Relaxed structures from a DFT study of Cd on Ga's site next to S on N's site in GaN (P63mc)

They can include metastable forms and reference structures, such as a clean host or a free molecule. Learned potentials proposed many of the starting structures, and made any amorphous part.

A periodic cell (CdGa149N149S, charge +1, net moment 1 μB), relaxed in HSEsol:
300
Lattice="15.8109 0 0 -7.9054 13.6926 0 0 0 15.4283" pbc="T T T"
Ga -0.002 1.815 0
Ga 3.149 1.84 0.002
Ga 9.495 1.84 0.002
Ga 12.652 1.821 0.002
Ga -1.6 4.507 0.005
Ga 1.605 4.512 0.005
Ga 11.064 4.549 0.005
Ga 7.903 4.567 0
Ga -3.169 7.253 0.023
Ga 3.167 7.299 0.009
Ga 6.326 7.3 0
Ga 9.477 7.299 0
Ga 4.797 10.048 0.005
Ga -4.824 10.057 0.01
Ga 7.893 10.051 0.004
Ga 0.011 12.816 0.003
Ga 3.192 12.823 0.002
Ga 6.33 12.786 0.001
Ga 0.01 7.017 0.108
Ga 1.817 10.176 0.103
Cd -1.845 10.234 0.156
N 0 1.821 1.938
N 3.159 1.825 1.94
N 6.324 1.827 1.934
N 9.489 1.827 1.938
N 12.65 1.823 1.939
N -1.583 4.556 1.943
N 1.585 4.553 1.944
N 4.743 4.563 1.937
N 7.906 4.565 1.937
N 11.068 4.56 1.939
N 3.162 7.302 1.947
N 6.326 7.304 1.937
N 9.487 7.303 1.937
N -4.743 10.037 1.943
N 4.752 10.042 1.942
N 7.906 10.043 1.939
N -6.322 12.778 1.937
N -3.158 12.783 1.937
N -0.002 12.777 1.943
N 3.164 12.783 1.941
N 6.327 12.78 1.938
N -3.16 7.297 1.952
N 0.005 7.262 1.994
N 1.61 10.052 1.99
N -1.591 10.033 2.219
Ga 1.581 0.911 2.573
Ga 4.742 0.919 2.574
Ga 7.905 0.92 2.571
Ga 11.069 0.917 2.577
Ga 14.231 0.911 2.575
Ga 0.002 3.642 2.577
Ga 3.169 3.645 2.578
Ga 12.645 3.643 2.579
Ga 6.325 3.652 2.57
Ga 9.483 3.651 2.575
Ga -1.596 6.369 2.613
Ga 1.606 6.366 2.609
Ga 4.751 6.386 2.573
Ga 7.905 6.388 2.573
Ga 11.059 6.382 2.579
Ga 0.018 9.11 2.61
Ga 3.19 9.119 2.606
Ga 6.332 9.126 2.578
Ga 9.48 9.126 2.579
Ga -4.74 11.869 2.575
Ga -1.583 11.898 2.643
Ga 1.582 11.888 2.606
Ga 4.748 11.869 2.576
Ga 7.907 11.869 2.574
Ga -3.193 9.106 2.652
N 1.581 0.912 4.509
N 4.742 0.917 4.51
N 7.907 0.918 4.508
N 11.068 0.914 4.511
N 14.229 0.912 4.511
N 0.001 3.648 4.512
N 3.165 3.65 4.513
N 12.646 3.648 4.513
N 6.325 3.652 4.508
N 9.485 3.651 4.51
N -1.586 6.383 4.538
N 1.59 6.38 4.534
N 4.748 6.387 4.509
N 7.905 6.389 4.509
N 11.062 6.383 4.513
N 0.022 9.113 4.547
N 3.173 9.125 4.531
N 6.327 9.126 4.512
N 9.481 9.127 4.513
N -4.743 11.866 4.512
N 1.582 11.871 4.532
N 4.745 11.867 4.511
N 7.905 11.866 4.509
N -3.187 9.111 4.573
N -1.581 11.89 4.566
Ga 0 1.821 5.144
Ga 3.161 1.826 5.143
Ga 6.324 1.829 5.141
Ga 9.487 1.828 5.143
Ga 12.649 1.823 5.146
Ga 4.746 4.563 5.145
Ga 7.904 4.564 5.143
Ga 11.064 4.559 5.146
Ga 6.326 7.301 5.145
Ga 9.483 7.301 5.145
Ga -1.58 10.037 5.135
Ga 4.754 10.045 5.15
Ga 7.903 10.042 5.145
Ga -6.327 12.781 5.141
Ga 3.17 12.784 5.147
Ga 6.326 12.78 5.144
Ga -1.582 4.551 5.151
Ga 1.584 4.551 5.151
Ga -3.174 7.286 5.169
Ga 0.006 7.291 5.163
Ga 3.173 7.296 5.154
Ga -4.76 10.045 5.162
Ga 1.591 10.041 5.16
Ga -3.174 12.791 5.159
Ga 0.006 12.795 5.163
N -0.001 1.824 7.081
N 3.159 1.827 7.08
N 6.324 1.829 7.078
N 9.488 1.828 7.08
N 12.649 1.824 7.082
N -1.582 4.553 7.083
N 1.581 4.556 7.084
N 4.743 4.565 7.082
N 7.905 4.565 7.081
N 11.066 4.561 7.083
N -3.169 7.292 7.096
N 0.001 7.295 7.099
N 3.168 7.299 7.084
N 6.324 7.303 7.083
N 9.483 7.302 7.082
N -4.756 10.046 7.092
N -1.582 10.041 7.085
N 1.587 10.043 7.096
N 4.749 10.045 7.083
N 7.902 10.043 7.081
N -6.33 12.782 7.077
N -3.173 12.787 7.089
N 0.004 12.79 7.091
N 3.17 12.785 7.08
N 6.324 12.781 7.081
Ga 1.579 0.913 7.711
Ga 4.741 0.922 7.711
Ga 7.905 0.924 7.714
Ga 11.068 0.916 7.713
Ga 14.23 0.912 7.713
Ga 0 3.646 7.716
Ga 3.164 3.65 7.714
Ga 12.646 3.647 7.715
Ga 6.324 3.653 7.713
Ga 9.484 3.652 7.713
Ga -1.587 6.376 7.704
Ga 1.591 6.38 7.705
Ga 4.747 6.387 7.718
Ga 7.903 6.389 7.714
Ga 11.058 6.384 7.717
Ga -3.171 9.126 7.696
Ga -0.001 9.128 7.708
Ga 3.174 9.124 7.705
Ga 6.326 9.128 7.715
Ga 9.478 9.126 7.714
Ga -4.753 11.873 7.712
Ga -1.584 11.876 7.694
Ga 1.588 11.878 7.702
Ga 4.747 11.869 7.715
Ga 7.904 11.868 7.712
N 1.579 0.914 9.65
N 4.741 0.926 9.645
N 7.904 0.924 9.649
N -1.593 6.374 9.636
N 1.595 6.379 9.639
N -3.181 9.123 9.636
N 3.178 9.122 9.64
N 9.476 9.125 9.65
N -4.752 11.873 9.644
N -1.586 11.888 9.633
N 1.588 11.885 9.633
N 11.067 0.917 9.651
N 14.229 0.913 9.652
N -0.001 3.649 9.653
N 12.645 3.649 9.653
N 3.163 3.653 9.651
N 6.323 3.655 9.652
N 9.484 3.653 9.652
N 4.744 6.39 9.656
N 7.903 6.39 9.653
N 11.059 6.386 9.653
N -0.002 9.129 9.664
N 6.324 9.127 9.653
N 4.744 11.868 9.653
N 7.903 11.868 9.651
Ga -0.001 7.265 10.22
Ga -1.614 10.064 10.218
Ga 1.613 10.062 10.22
Ga -0.001 1.824 10.283
Ga 3.158 1.829 10.279
Ga 6.322 1.831 10.282
Ga 9.486 1.83 10.281
Ga 12.649 1.825 10.281
Ga -1.585 4.553 10.282
Ga 1.583 4.557 10.281
Ga 4.743 4.565 10.284
Ga 7.903 4.565 10.282
Ga 11.064 4.561 10.282
Ga -3.167 7.294 10.26
Ga 3.164 7.302 10.283
Ga 6.324 7.303 10.284
Ga 9.481 7.302 10.282
Ga -4.76 10.048 10.261
Ga 4.749 10.044 10.281
Ga 7.901 10.044 10.28
Ga -6.33 12.784 10.282
Ga -3.176 12.795 10.261
Ga 0.005 12.791 10.26
Ga 3.168 12.788 10.281
Ga 6.324 12.782 10.283
N -0.003 1.825 12.222
N 3.154 1.832 12.216
N 6.323 1.829 12.221
N 9.488 1.83 12.221
N 12.649 1.825 12.22
N -1.583 4.556 12.223
N 1.578 4.561 12.221
N 4.741 4.568 12.224
N 7.904 4.567 12.222
N 11.066 4.563 12.223
N -3.16 7.288 12.203
N -0.005 7.262 12.158
N 3.154 7.308 12.229
N 6.322 7.304 12.224
N 9.485 7.304 12.224
N 4.745 10.045 12.222
N 7.899 10.046 12.219
N -4.765 10.052 12.198
N -1.623 10.07 12.168
N 1.613 10.066 12.159
N -6.331 12.784 12.222
N -3.186 12.8 12.192
N 0.015 12.79 12.196
N 3.167 12.785 12.222
N 6.323 12.781 12.223
Ga -0.002 9.129 12.508
Ga 4.735 0.926 12.845
Ga 7.906 0.92 12.849
Ga 11.068 0.919 12.849
Ga 12.644 3.646 12.849
Ga 3.163 3.652 12.849
Ga -1.584 6.378 12.841
Ga 1.579 6.382 12.848
Ga 11.064 6.387 12.846
Ga -3.193 9.121 12.785
Ga 3.166 9.134 12.847
Ga 6.325 9.129 12.849
Ga 9.475 9.131 12.842
Ga -4.748 11.875 12.841
Ga -1.591 11.915 12.801
Ga 1.584 11.877 12.84
Ga 1.579 0.916 12.851
Ga 14.229 0.913 12.852
Ga 0 3.646 12.853
Ga 6.323 3.655 12.853
Ga 9.483 3.654 12.85
Ga 4.741 6.391 12.856
Ga 7.902 6.39 12.853
Ga 4.746 11.87 12.853
Ga 7.903 11.87 12.852
N -3.392 9.007 14.697
S 0.057 9.077 14.736
N -1.607 12.117 14.688
N 1.579 0.915 14.793
N 7.916 0.945 14.79
N 11.072 0.932 14.789
N 14.228 0.912 14.793
N 4.721 0.971 14.784
N 0.001 3.64 14.797
N 3.175 3.647 14.788
N 12.634 3.636 14.79
N 6.327 3.662 14.792
N 9.483 3.66 14.791
N -1.604 6.333 14.794
N 1.613 6.327 14.796
N 4.743 6.393 14.797
N 7.904 6.389 14.793
N 11.053 6.375 14.791
N 3.224 9.132 14.796
N 6.341 9.122 14.788
N 9.448 9.121 14.785
N -4.745 11.874 14.79
N 1.607 11.914 14.792
N 4.75 11.872 14.797
N 7.905 11.869 14.794
Ga 6.322 1.84 15.422
Ga 4.746 4.566 15.426
Ga -6.331 12.788 15.426
Ga -3.195 12.863 15.42

A periodic cell (CdGa149N149S), relaxed in HSEsol:
300
Lattice="15.8109 0 0 -7.9054 13.6926 0 0 0 15.4283" pbc="T T T"
Ga -0.001 1.815 0.001
Ga 3.151 1.836 0.002
Ga 9.493 1.844 0.001
Ga 12.653 1.823 0.002
Ga -1.607 4.515 0.002
Ga 1.6 4.515 0.005
Ga 11.055 4.549 0.001
Ga -3.198 7.276 -0.001
Ga 3.161 7.303 0.008
Ga 4.795 10.048 0.005
Ga 7.89 10.045 0.002
Ga 0.004 12.823 -0.001
Ga 3.191 12.826 0.002
Ga 6.333 12.785 0.001
Ga -0.003 7.028 0.101
Cd -1.875 10.21 0.122
Ga 1.817 10.181 0.101
N 0 1.822 1.94
N 3.159 1.826 1.941
N 6.324 1.828 1.935
N 9.491 1.829 1.942
N 12.652 1.823 1.94
N -1.584 4.556 1.943
N 1.583 4.554 1.945
N 4.741 4.564 1.938
N 7.904 4.564 1.938
N 11.066 4.558 1.941
N -3.165 7.296 1.946
N 3.16 7.304 1.948
N 6.323 7.304 1.939
N 9.484 7.301 1.935
N -4.747 10.034 1.938
N 4.753 10.043 1.945
N 7.903 10.043 1.941
N -6.322 12.778 1.937
N -3.158 12.785 1.938
N 0.004 12.784 1.946
N 3.167 12.785 1.943
N 6.327 12.781 1.94
N 0.003 7.265 1.992
N 1.615 10.056 1.992
N -1.586 10.043 2.22
Ga 1.582 0.909 2.571
Ga 4.743 0.916 2.571
Ga 7.906 0.92 2.57
Ga 11.069 0.919 2.576
Ga 14.231 0.911 2.574
Ga -0.001 3.644 2.575
Ga 3.167 3.645 2.578
Ga 12.643 3.646 2.576
Ga 6.324 3.651 2.569
Ga 9.484 3.653 2.574
Ga -1.603 6.376 2.603
Ga 1.6 6.37 2.605
Ga 4.748 6.387 2.572
Ga 7.905 6.389 2.569
Ga 11.061 6.385 2.57
Ga -3.183 9.112 2.631
Ga 0.012 9.121 2.601
Ga 3.188 9.121 2.605
Ga 6.331 9.126 2.578
Ga 9.483 9.127 2.571
Ga -4.736 11.862 2.564
Ga -1.577 11.892 2.631
Ga 1.581 11.892 2.603
Ga 4.748 11.87 2.575
Ga 7.909 11.867 2.571
N 1.58 0.913 4.51
N 4.741 0.919 4.51
N 7.907 0.921 4.51
N 11.068 0.916 4.513
N 14.229 0.912 4.512
N 0 3.648 4.512
N 12.646 3.648 4.513
N 3.164 3.651 4.514
N 6.323 3.653 4.508
N 9.484 3.652 4.512
N -1.586 6.384 4.533
N 1.589 6.381 4.532
N 4.746 6.388 4.51
N 7.903 6.389 4.508
N 11.061 6.383 4.51
N 0.025 9.114 4.545
N 3.174 9.125 4.532
N 6.325 9.126 4.514
N 9.479 9.126 4.51
N -4.743 11.866 4.508
N 1.583 11.873 4.533
N 4.746 11.868 4.512
N 7.905 11.867 4.51
N -3.187 9.112 4.564
N -1.58 11.896 4.564
Ga 0 1.822 5.144
Ga 3.161 1.825 5.143
Ga 6.323 1.829 5.141
Ga 9.487 1.829 5.143
Ga 12.649 1.825 5.146
Ga -1.583 4.554 5.147
Ga 1.582 4.553 5.15
Ga 4.745 4.563 5.144
Ga 7.903 4.565 5.142
Ga 11.064 4.561 5.143
Ga 6.325 7.301 5.144
Ga 9.483 7.301 5.141
Ga -1.58 10.04 5.121
Ga 4.753 10.045 5.15
Ga 7.904 10.042 5.143
Ga -6.324 12.779 5.138
Ga 3.17 12.785 5.147
Ga 6.327 12.78 5.144
Ga -3.175 7.29 5.161
Ga 0.003 7.294 5.158
Ga 3.17 7.297 5.152
Ga -4.758 10.044 5.154
Ga 1.59 10.042 5.158
Ga -3.172 12.79 5.154
Ga 0.004 12.796 5.161
N -0.001 1.824 7.081
N 3.159 1.827 7.08
N 6.323 1.829 7.079
N 9.487 1.828 7.081
N 12.649 1.825 7.083
N -1.582 4.554 7.081
N 1.58 4.557 7.084
N 4.742 4.565 7.083
N 7.903 4.565 7.081
N 11.065 4.561 7.081
N -3.17 7.292 7.09
N 0 7.296 7.095
N 3.167 7.299 7.084
N 6.323 7.303 7.083
N 9.482 7.301 7.079
N -4.756 10.046 7.087
N -1.583 10.042 7.076
N 1.586 10.044 7.095
N 4.748 10.045 7.084
N 7.902 10.043 7.08
N -6.33 12.782 7.076
N -3.173 12.788 7.087
N 0.004 12.791 7.09
N 3.17 12.785 7.081
N 6.325 12.781 7.081
Ga 1.579 0.912 7.712
Ga 4.741 0.92 7.712
Ga 7.904 0.923 7.715
Ga 11.067 0.916 7.714
Ga 14.229 0.912 7.714
Ga -0.001 3.647 7.716
Ga 3.163 3.65 7.715
Ga 12.645 3.649 7.714
Ga 6.323 3.653 7.714
Ga 9.484 3.652 7.713
Ga -1.589 6.379 7.702
Ga 1.588 6.382 7.706
Ga 4.746 6.388 7.719
Ga 7.903 6.389 7.715
Ga 11.058 6.385 7.715
Ga -3.171 9.127 7.693
Ga -0.004 9.13 7.705
Ga 3.172 9.125 7.706
Ga 6.326 9.128 7.715
Ga 9.479 9.126 7.712
Ga -4.751 11.871 7.711
Ga -1.585 11.874 7.693
Ga 1.586 11.879 7.702
Ga 4.746 11.87 7.716
Ga 7.905 11.868 7.712
N 4.741 0.924 9.646
N 7.904 0.924 9.649
N -1.594 6.374 9.633
N 1.593 6.38 9.64
N 11.057 6.385 9.649
N -3.182 9.122 9.629
N 3.176 9.122 9.64
N 9.475 9.124 9.646
N -4.752 11.871 9.642
N -1.586 11.886 9.629
N 1.588 11.885 9.633
N 1.578 0.913 9.65
N 11.067 0.917 9.652
N 14.229 0.913 9.652
N -0.002 3.649 9.653
N 12.644 3.649 9.652
N 3.162 3.652 9.652
N 6.322 3.654 9.653
N 9.483 3.653 9.651
N 4.742 6.39 9.657
N 7.901 6.39 9.653
N -0.004 9.13 9.659
N 6.323 9.127 9.652
N 4.744 11.868 9.653
N 7.903 11.868 9.65
Ga -0.005 7.268 10.223
Ga -1.619 10.062 10.229
Ga 1.608 10.062 10.223
Ga -0.001 1.824 10.285
Ga 3.159 1.827 10.282
Ga 6.322 1.829 10.286
Ga 9.485 1.83 10.284
Ga 12.648 1.825 10.283
Ga -1.586 4.556 10.283
Ga 1.581 4.558 10.284
Ga 4.742 4.564 10.286
Ga 7.903 4.565 10.285
Ga 11.063 4.563 10.284
Ga -3.169 7.296 10.265
Ga 3.162 7.303 10.285
Ga 6.323 7.303 10.286
Ga 9.482 7.302 10.286
Ga -4.759 10.045 10.267
Ga 4.748 10.044 10.284
Ga 7.902 10.043 10.282
Ga -6.328 12.781 10.285
Ga -3.174 12.79 10.267
Ga 0.002 12.788 10.265
Ga 3.166 12.787 10.283
Ga 6.325 12.781 10.285
N -0.002 1.824 12.223
N 3.155 1.831 12.218
N 6.323 1.828 12.223
N 9.488 1.83 12.22
N 12.65 1.824 12.22
N -1.584 4.555 12.222
N 1.577 4.562 12.222
N 4.74 4.568 12.225
N 7.902 4.566 12.223
N 11.064 4.561 12.22
N -3.164 7.284 12.197
N -0.007 7.263 12.158
N 3.152 7.308 12.23
N 6.319 7.303 12.225
N 9.483 7.302 12.223
N 4.743 10.045 12.222
N 7.897 10.044 12.218
N -4.768 10.051 12.194
N -1.627 10.067 12.167
N 1.612 10.066 12.158
N -6.331 12.783 12.222
N -3.183 12.796 12.194
N 0.015 12.79 12.197
N 3.168 12.786 12.222
N 6.324 12.781 12.223
Ga -0.009 9.133 12.521
Ga -1.591 6.382 12.843
Ga -3.201 9.113 12.824
Ga -4.745 11.867 12.847
Ga -1.588 11.907 12.824
Ga 1.582 11.878 12.843
Ga 1.58 0.913 12.854
Ga 4.737 0.919 12.852
Ga 7.907 0.917 12.857
Ga 11.067 0.92 12.851
Ga 14.229 0.913 12.854
Ga -0.003 3.647 12.856
Ga 12.642 3.648 12.851
Ga 3.161 3.65 12.852
Ga 6.323 3.653 12.857
Ga 9.483 3.653 12.856
Ga 1.574 6.385 12.851
Ga 4.739 6.392 12.859
Ga 7.903 6.39 12.857
Ga 11.064 6.386 12.857
Ga 3.163 9.136 12.851
Ga 6.324 9.129 12.852
Ga 9.477 9.13 12.852
Ga 4.745 11.87 12.856
Ga 7.905 11.867 12.854
N -3.393 9.001 14.7
S 0.074 9.085 14.742
N -1.587 12.13 14.7
N 1.578 0.913 14.795
N 11.075 0.935 14.791
N 14.229 0.912 14.794
N 4.72 0.969 14.787
N 7.926 0.956 14.794
N -0.002 3.64 14.799
N 3.171 3.646 14.79
N 12.633 3.633 14.791
N 6.322 3.661 14.794
N 9.479 3.655 14.793
N -1.612 6.334 14.793
N 1.608 6.329 14.798
N 11.04 6.35 14.794
N 4.738 6.393 14.799
N 7.895 6.386 14.794
N 3.228 9.135 14.798
N 6.332 9.123 14.79
N 9.425 9.12 14.787
N -4.745 11.867 14.791
N 1.614 11.92 14.793
N 4.751 11.874 14.799
N 7.904 11.869 14.795
Ga 6.325 1.834 15.419
Ga 4.744 4.565 15.426
Ga 7.903 4.565 15.426
Ga 6.323 7.301 15.427
Ga 9.478 7.297 15.42
Ga -4.813 10.024 15.415
Ga -6.323 12.779 15.424
Ga -3.182 12.848 15.415
